Relaxed structures from a DFT study of interstitial Cu at the In core of the 30° Shockley partial in InP (F-43m)

They can include metastable forms and reference structures, such as a clean host or a free molecule. Learned potentials proposed many of the starting structures, and made any amorphous part.

The defect in the dipole's cell (CuIn288P288), relaxed in r2SCAN:
577
Lattice="22.3452 -20.4671 0.9988 21.172 20.4671 -0.9253 0 0 16.707" pbc="T T T"
P 13.007 9.791 -0.406
In 27.548 7.22 -0.258
P 27.514 9.775 -0.257
In 15.439 10.62 -0.274
In 29.907 10.649 -0.34
P 17.897 6.385 -0.228
P 25.144 6.374 -0.197
In 20.315 7.224 -0.193
P 20.287 9.78 -0.207
In 22.7 10.627 -0.203
P 15.474 13.186 -0.247
P 22.702 13.183 -0.162
In 17.9 14.036 -0.17
In 25.107 14.035 -0.197
P 17.972 16.596 -0.074
P 25.132 16.59 -0.112
In 20.397 17.468 -0.054
In 15.859 0.441 0.034
In 22.94 0.414 0.02
P 13.521 -0.48 0.141
In 27.982 -2.975 0.219
In 13.549 -3.034 0.294
P 30.542 -7.207 0.391
P 32.972 -3.661 0.362
In 11.177 -6.564 0.486
In 32.97 -6.319 0.495
P 11.226 -4.049 0.496
P 8.738 -7.279 0.622
In 6.348 -3.003 0.741
In 35.575 -3.029 0.847
P 6.392 -0.441 0.874
In 4.059 0.47 0.996
Cu 33.432 -1.374 1.07
P 42.951 -0.439 1.103
In 40.559 0.427 1.168
P 4.405 3.005 1.246
P 35.572 -0.428 1.263
In 6.859 3.833 1.306
P 6.921 6.391 1.421
In 35.941 3.914 1.515
P 9.974 -0.636 1.637
P 35.975 6.457 1.557
In 9.36 7.205 1.617
P 11.891 2.922 1.718
P 33.516 3.218 1.683
In 31.143 7.297 1.7
P 31.13 9.84 1.731
In 11.795 10.666 1.664
In 14.302 3.824 1.844
P 14.244 6.382 1.763
P 28.764 6.387 1.826
P 16.657 9.782 1.825
In 26.312 10.627 1.839
P 31.337 -0.505 1.92
In 28.824 3.83 1.882
P 21.526 6.376 1.902
In 16.67 7.222 1.851
In 23.936 7.223 1.891
P 23.905 9.779 1.882
In 19.077 10.627 1.881
P 19.097 13.187 1.921
P 26.307 13.182 1.877
In 21.512 14.042 1.937
P 19.185 2.974 1.952
P 26.429 2.971 1.953
In 21.596 3.821 1.966
P 21.57 16.601 2.031
In 23.982 17.468 2.002
P 24.179 -0.442 2.107
In 12.245 0.412 2.144
In 19.347 0.425 2.132
In 26.574 0.42 2.066
P 16.948 -0.428 2.184
P 19.525 -17.483 2.3
In 21.935 -16.619 2.251
P 22.003 -14.062 2.336
In 24.42 -13.213 2.341
In 21.996 -6.392 2.339
P 21.928 -3.837 2.262
In 17.102 -2.98 2.299
In 24.338 -2.992 2.269
In 17.208 -13.182 2.397
P 24.442 -10.654 2.372
P 17.204 -10.631 2.427
In 19.613 -9.79 2.376
In 26.863 -9.815 2.417
P 26.849 -7.255 2.385
P 19.585 -7.236 2.358
In 14.753 -6.402 2.448
P 29.187 -3.86 2.355
P 14.709 -3.847 2.408
In 29.271 -6.421 2.465
In 9.964 -3.1 2.48
In 31.597 -3.058 2.47
In 33.501 0.849 2.515
P 31.727 -10.682 2.561
In 12.375 -9.814 2.567
P 12.358 -7.265 2.61
P 34.17 -7.214 2.611
In 7.533 -6.432 2.718
In 36.615 -6.434 2.842
P 7.56 -3.882 2.779
In 7.824 0.431 2.806
P 36.693 -3.871 2.966
In 39.134 -3.008 3.027
P 2.971 -0.439 3.102
P 39.328 -0.452 3.227
In 0.584 0.436 3.162
In 36.936 0.387 3.375
P 8.133 2.93 3.378
P 37.084 2.965 3.573
In 10.592 3.723 3.747
P 10.584 6.31 3.727
In 34.779 7.282 3.667
In 32.37 4.034 3.823
P 32.342 6.55 3.803
In 13 7.209 3.834
P 13.007 9.786 3.773
In 29.924 10.664 3.831
P 30.051 2.958 3.947
In 27.555 7.239 3.915
P 27.526 9.793 3.918
In 15.436 10.622 3.907
P 15.467 13.186 3.943
P 15.526 2.97 3.97
In 17.953 3.814 4.025
In 25.215 3.825 4.033
P 17.889 6.372 3.951
P 25.153 6.38 3.976
In 20.308 7.22 3.985
P 20.289 9.778 3.97
In 22.702 10.632 3.974
P 22.718 13.191 4.014
In 17.89 14.036 4.013
In 25.127 14.051 3.979
In 30.163 0.378 4.091
P 22.817 2.97 4.06
P 17.956 16.595 4.122
P 25.192 16.613 4.063
In 20.376 17.463 4.13
P 27.765 -0.452 4.175
P 20.584 -0.438 4.205
In 15.66 0.425 4.235
In 22.976 0.419 4.185
P 23.127 -17.475 4.337
In 25.55 -16.613 4.342
In 20.719 -2.989 4.345
In 18.315 -16.628 4.397
P 25.626 -14.057 4.435
In 20.796 -13.21 4.43
P 23.207 -7.244 4.435
In 18.379 -6.393 4.449
P 18.318 -3.84 4.38
P 25.557 -3.848 4.379
In 27.97 -2.996 4.432
P 13.221 -0.435 4.369
P 18.385 -14.066 4.474
In 28.052 -13.214 4.501
P 28.088 -10.651 4.518
P 20.811 -10.65 4.463
In 16.005 -9.793 4.527
In 23.226 -9.803 4.457
P 15.977 -7.244 4.519
In 25.625 -6.406 4.464
In 13.477 -2.985 4.475
P 13.604 -10.646 4.623
In 30.516 -9.808 4.633
P 30.528 -7.232 4.573
P 32.986 -3.763 4.574
In 11.114 -6.355 4.672
In 32.951 -6.348 4.681
P 11.059 -3.765 4.69
P 8.733 -7.252 4.797
In 6.435 -2.997 4.909
In 35.447 -2.981 5.034
P 6.736 -0.438 4.999
In 4.292 0.428 5.138
P 42.869 -0.442 5.286
In 33.589 0.682 5.288
In 40.48 0.43 5.361
P 4.442 2.982 5.413
P 35.821 -0.479 5.505
In 6.882 3.815 5.463
P 6.931 6.377 5.584
In 35.959 3.912 5.688
P 35.979 6.455 5.744
In 9.364 7.2 5.787
In 11.796 10.659 5.845
P 11.841 2.885 5.925
P 33.56 3.15 5.884
P 14.23 6.358 5.945
In 31.131 7.317 5.91
P 31.126 9.855 5.916
In 14.272 3.792 6.034
In 28.817 3.825 6.019
P 28.759 6.385 5.994
In 16.658 7.209 6.028
P 16.654 9.771 6.001
In 26.311 10.621 6.015
P 19.192 2.973 6.125
P 26.422 2.969 6.122
In 21.602 3.82 6.14
P 21.528 6.374 6.077
In 23.938 7.221 6.064
P 23.904 9.775 6.058
In 19.074 10.622 6.056
P 19.1 13.182 6.095
P 26.301 13.175 6.059
In 21.514 14.042 6.108
P 31.458 -0.405 6.188
P 21.579 16.601 6.197
In 23.988 17.478 6.16
P 16.968 -0.436 6.281
P 24.161 -0.446 6.292
In 19.362 0.424 6.266
In 26.552 0.417 6.253
In 21.92 -16.616 6.429
P 21.923 -3.84 6.448
P 19.507 -17.481 6.475
P 21.997 -14.059 6.513
In 24.413 -13.202 6.52
P 24.444 -10.644 6.548
P 19.582 -7.236 6.543
In 21.993 -6.395 6.521
P 14.709 -3.855 6.535
P 29.255 -3.821 6.533
In 17.101 -2.987 6.455
In 24.332 -2.996 6.453
In 17.211 -13.183 6.576
P 17.205 -10.631 6.612
In 19.613 -9.791 6.557
In 26.866 -9.802 6.598
P 26.863 -7.24 6.562
In 14.759 -6.409 6.606
In 29.285 -6.387 6.642
In 31.678 -2.933 6.598
In 12.101 0.401 6.564
P 31.728 -10.69 6.738
In 12.375 -9.818 6.705
P 12.36 -7.271 6.7
P 34.165 -7.232 6.791
In 7.528 -6.448 6.907
In 9.928 -3.098 6.919
In 36.598 -6.412 7.023
P 7.529 -3.902 7
P 36.648 -3.851 7.131
In 39.09 -2.998 7.21
P 2.998 -0.426 7.189
In 7.681 0.448 7.232
In 0.602 0.436 7.275
P 39.312 -0.445 7.459
In 36.932 0.458 7.62
P 8.089 2.966 7.58
P 9.931 -0.627 7.746
P 37.1 3.011 7.766
In 34.762 7.291 7.846
In 10.561 3.742 7.942
P 10.575 6.322 7.908
In 32.353 3.933 7.977
P 32.349 6.479 7.968
In 12.997 7.21 8.012
P 13.008 9.784 7.953
In 29.905 10.651 8.017
P 15.556 2.974 8.143
P 29.997 3.005 8.124
P 17.898 6.383 8.126
In 27.549 7.217 8.093
P 20.288 9.779 8.147
P 27.515 9.773 8.095
In 15.436 10.624 8.08
P 15.47 13.188 8.108
In 30.161 0.461 8.215
P 22.814 2.966 8.239
In 17.969 3.831 8.197
In 25.218 3.818 8.211
P 25.144 6.372 8.154
In 20.315 7.223 8.16
In 22.7 10.626 8.15
P 22.703 13.183 8.192
In 17.895 14.038 8.184
In 25.108 14.035 8.156
P 25.134 16.59 8.241
P 27.778 -0.437 8.336
P 17.966 16.597 8.279
In 20.391 17.468 8.299
P 20.54 -0.433 8.389
In 15.859 0.441 8.388
In 22.944 0.413 8.367
P 23.133 -17.476 8.501
In 25.557 -16.616 8.499
In 20.699 -2.985 8.523
P 13.521 -0.48 8.495
In 18.333 -16.615 8.584
P 25.629 -14.059 8.6
In 20.801 -13.204 8.611
P 20.818 -10.647 8.641
In 23.231 -9.799 8.636
P 23.214 -7.242 8.612
In 18.364 -6.389 8.628
In 25.63 -6.398 8.638
P 18.293 -3.833 8.559
P 25.572 -3.841 8.551
In 13.549 -3.033 8.648
In 27.988 -2.982 8.589
P 18.393 -14.057 8.654
In 28.059 -13.225 8.668
P 28.09 -10.659 8.691
In 15.987 -9.791 8.705
P 15.956 -7.236 8.7
P 30.527 -7.232 8.747
P 32.98 -3.75 8.734
P 13.575 -10.622 8.802
In 30.516 -9.808 8.806
In 11.178 -6.564 8.841
In 32.947 -6.332 8.846
P 11.226 -4.049 8.851
P 8.737 -7.277 8.977
In 6.349 -3.003 9.094
In 35.42 -2.93 9.206
P 6.39 -0.441 9.228
In 4.056 0.47 9.348
P 42.961 -0.441 9.455
In 40.57 0.426 9.521
P 35.617 -0.396 9.632
P 4.403 3.004 9.6
In 6.858 3.832 9.66
P 6.92 6.389 9.774
In 35.927 3.893 9.876
P 35.97 6.441 9.914
P 9.973 -0.636 9.991
P 33.522 3.133 10.046
In 9.359 7.203 9.971
In 11.795 10.666 10.021
P 11.891 2.922 10.072
P 14.244 6.382 10.12
In 31.141 7.301 10.064
P 31.129 9.843 10.088
In 14.302 3.824 10.199
In 28.819 3.833 10.236
P 28.761 6.39 10.178
In 16.67 7.221 10.204
In 23.937 7.221 10.243
P 16.658 9.78 10.176
P 23.906 9.777 10.235
In 19.078 10.627 10.234
In 26.313 10.626 10.191
P 26.307 13.182 10.23
P 31.264 -0.453 10.321
P 19.186 2.973 10.306
P 26.425 2.97 10.305
In 21.598 3.819 10.318
P 21.527 6.374 10.255
P 19.097 13.187 10.272
In 21.512 14.042 10.289
In 26.567 0.418 10.416
P 21.571 16.6 10.381
In 23.982 17.469 10.355
P 16.95 -0.428 10.537
P 24.172 -0.444 10.457
In 12.244 0.412 10.498
In 19.35 0.424 10.484
In 21.936 -16.619 10.605
P 21.924 -3.839 10.614
In 24.335 -2.994 10.62
P 19.528 -17.483 10.653
P 22.005 -14.062 10.69
In 24.421 -13.212 10.695
P 24.444 -10.653 10.726
In 19.61 -9.793 10.73
P 19.583 -7.238 10.712
P 26.854 -7.25 10.738
In 21.994 -6.394 10.693
P 29.227 -3.84 10.707
In 17.102 -2.98 10.652
In 31.643 -2.951 10.745
In 33.505 0.666 10.673
In 17.202 -13.189 10.752
P 17.202 -10.637 10.781
In 26.864 -9.81 10.77
In 14.754 -6.403 10.802
In 29.274 -6.399 10.813
P 14.709 -3.847 10.762
In 9.964 -3.099 10.835
P 31.727 -10.686 10.915
In 12.375 -9.814 10.923
P 12.358 -7.266 10.965
P 34.165 -7.223 10.959
In 7.533 -6.431 11.073
P 7.56 -3.881 11.133
In 36.599 -6.406 11.181
In 7.823 0.431 11.159
P 36.661 -3.844 11.274
In 39.109 -3.009 11.372
P 2.972 -0.438 11.457
In 0.584 0.436 11.517
P 39.368 -0.46 11.59
In 36.981 0.377 11.698
P 8.133 2.931 11.732
P 37.096 2.959 11.927
In 34.774 7.272 12.02
In 10.592 3.724 12.101
P 10.584 6.311 12.082
P 13.006 9.79 12.131
In 32.377 3.995 12.158
P 32.344 6.521 12.15
In 13 7.213 12.19
In 29.923 10.666 12.187
P 15.527 2.97 12.324
P 30.034 2.975 12.309
P 17.89 6.371 12.304
P 25.152 6.379 12.33
In 20.309 7.219 12.338
In 27.553 7.239 12.268
P 20.289 9.777 12.323
P 27.525 9.794 12.272
In 15.436 10.625 12.254
In 22.703 10.631 12.327
P 15.466 13.189 12.275
In 25.127 14.051 12.332
In 30.112 0.399 12.439
P 22.815 2.968 12.414
In 17.954 3.814 12.379
In 25.214 3.824 12.386
P 22.718 13.191 12.367
In 17.89 14.035 12.363
P 25.192 16.613 12.416
P 27.728 -0.449 12.541
In 22.976 0.418 12.54
P 17.956 16.594 12.459
In 20.376 17.464 12.478
P 20.584 -0.439 12.56
In 15.661 0.425 12.588
P 23.128 -17.474 12.692
In 18.317 -16.627 12.75
In 25.55 -16.612 12.696
P 18.317 -3.841 12.733
P 25.555 -3.849 12.728
In 20.718 -2.99 12.699
P 13.222 -0.435 12.722
P 18.388 -14.065 12.827
P 25.627 -14.055 12.788
In 20.797 -13.209 12.783
P 20.812 -10.65 12.816
In 23.226 -9.802 12.81
P 23.206 -7.245 12.789
In 18.378 -6.395 12.803
In 25.625 -6.405 12.815
In 13.477 -2.984 12.829
In 27.968 -2.992 12.76
In 28.053 -13.211 12.854
P 28.09 -10.647 12.87
In 16.002 -9.797 12.881
P 15.976 -7.247 12.873
P 30.531 -7.224 12.92
P 32.982 -3.732 12.893
P 13.603 -10.653 12.977
In 30.517 -9.8 12.982
In 11.114 -6.354 13.026
In 32.947 -6.316 13.009
P 11.059 -3.765 13.044
P 8.732 -7.25 13.152
In 6.434 -2.996 13.263
In 35.442 -2.969 13.359
P 6.735 -0.437 13.354
In 4.292 0.43 13.492
In 33.587 0.66 13.47
P 42.877 -0.443 13.647
In 40.489 0.429 13.724
P 35.826 -0.476 13.823
P 4.443 2.984 13.767
In 6.883 3.818 13.817
P 6.933 6.382 13.938
In 35.953 3.897 14.033
P 35.979 6.443 14.096
In 9.365 7.207 14.14
P 33.565 3.105 14.212
In 11.793 10.677 14.197
P 11.841 2.886 14.278
P 14.231 6.359 14.299
In 31.135 7.309 14.252
P 31.127 9.849 14.266
In 14.273 3.793 14.387
In 28.807 3.836 14.373
P 21.528 6.374 14.431
P 28.757 6.394 14.351
In 16.659 7.211 14.379
In 23.938 7.221 14.418
P 16.653 9.774 14.35
P 23.904 9.776 14.412
In 19.075 10.622 14.409
In 26.311 10.621 14.369
P 19.099 13.182 14.446
P 26.3 13.175 14.413
P 31.463 -0.374 14.513
P 19.192 2.973 14.48
P 26.416 2.972 14.48
In 21.602 3.82 14.495
In 21.514 14.042 14.46
P 21.578 16.601 14.547
In 23.988 17.478 14.513
P 16.969 -0.437 14.635
In 19.363 0.424 14.621
In 26.54 0.42 14.618
P 24.153 -0.446 14.654
P 19.509 -17.481 14.83
In 21.921 -16.615 14.784
P 21.922 -3.841 14.802
In 17.101 -2.988 14.808
In 24.332 -2.996 14.802
P 21.999 -14.058 14.867
In 17.209 -13.187 14.928
In 24.414 -13.2 14.873
P 24.445 -10.642 14.902
In 19.612 -9.793 14.91
In 26.868 -9.8 14.95
P 19.581 -7.238 14.896
P 26.866 -7.238 14.915
In 21.992 -6.396 14.874
P 14.71 -3.856 14.889
P 29.24 -3.818 14.873
In 31.644 -2.897 14.888
In 12.101 0.401 14.918
P 17.203 -10.635 14.966
In 14.758 -6.409 14.959
In 29.287 -6.381 14.986
P 31.729 -10.681 15.089
In 12.375 -9.819 15.056
P 12.36 -7.272 15.053
P 34.164 -7.203 15.131
In 7.527 -6.447 15.261
In 9.927 -3.097 15.272
In 36.612 -6.431 15.364
P 7.528 -3.901 15.354
P 36.683 -3.869 15.434
P 3.001 -0.426 15.545
In 39.12 -2.994 15.554
In 0.605 0.437 15.634
In 7.681 0.449 15.586
P 39.298 -0.442 15.816
In 36.901 0.44 15.936
P 8.089 2.968 15.934
P 9.931 -0.627 16.099
P 37.092 2.994 16.12
In 34.762 7.29 16.191
In 10.561 3.744 16.295
In 32.346 3.921 16.278
P 10.575 6.325 16.26
P 32.351 6.47 16.311
In 12.997 7.214 16.364
In 30.176 0.46 16.539
P 15.557 2.974 16.496
P 29.993 3.003 16.475
P 22.813 2.967 16.596
In 17.969 3.833 16.55
In 25.216 3.821 16.568
P 20.538 -0.434 16.745
P 27.791 -0.431 16.696
P 23.135 -17.475 16.857
In 18.326 -16.622 16.936
In 25.559 -16.613 16.854
P 18.295 -3.833 16.912
P 25.57 -3.84 16.904
In 20.7 -2.985 16.876
P 18.39 -14.062 17.007
P 25.632 -14.055 16.953
In 20.799 -13.207 16.963
In 28.063 -13.219 17.021
P 20.818 -10.649 16.994
P 28.097 -10.649 17.044
In 23.231 -9.8 16.989
P 23.214 -7.242 16.965
In 18.364 -6.389 16.981
In 25.631 -6.398 16.989
In 15.986 -9.791 17.057
P 15.956 -7.236 17.054
P 13.575 -10.624 17.153
In 30.524 -9.794 17.158
